Computed values

We ran DFT-r2SCAN on an InNiSb(110) slab in F-43m (4.4 Å thin film) and found that its average nearest-neighbor distance ⟨d<sub>NN</sub>⟩ is 2.583 Å, its film thickness (nucleus to nucleus) is 2.349 Å and its minimum nearest-neighbour distance is 2.571 Å.
We ran DFT-HSE06 on cubic BaFeO3 in Pm-3m and found that its largest on-site spin moment is 3.733 μ_B.
We ran DFT-PBEsol on ScRu<sub>2</sub>P<sub>2</sub> in I4/mmm and found that its V/N is 14.5 Å³/atom.
We ran PET-MAD-S 1.6 (machine-learned potential) on KLiSe in P4/nmm and found that its Hill-averaged shear modulus G<sub>H</sub> is 15.91 GPa, its Young's modulus (Voigt–Reuss–Hill average) is 39.43 GPa, its elastic stiffness c11 is 51.69 GPa, its elastic stiffness c12 is 8.76 GPa, its elastic stiffness c13 is 16.95 GPa and its elastic stiffness c33 is 38.09 GPa.
When a Fe<sub>2</sub>Al(001) slab in I4<sub>1</sub>/amd (22.3 Å thin film) is calculated with DFT-PBEsol, the average nearest-neighbor distance ⟨d<sub>NN</sub>⟩ is 2.503 Å, the film thickness (nucleus to nucleus) is 20.34 Å and the minimum nearest-neighbour distance is 2.445 Å.
When the (001) surface of InTaO4 in C2/m (19.9 Å film) is calculated with DFT-r2SCAN, the surface formation energy is 1.19 J m-2.
We ran optB86b-vdW on a freestanding sheet of Hf<sub>2</sub>TiSe<sub>6</sub> in P-31m (1L) and found that its electron affinity is 5.33 eV.
When S substituting for Te (8-fold site) in Y7Co2Te2 in Imm2 (1 in 6) is calculated with vdW-DF3-opt2, the density of states within about 0.4 eV of the Fermi energy is 0.920 states/eV per atom.